First-principles data

GGA-PBEsol gives GaAlPSb (Pmm2) a mean atomic volume of 24.3 A^3/atom. LDA predicts that Ga2B2N3As (P-6m2) has a mean atomic volume of 13.5 A^3/atom.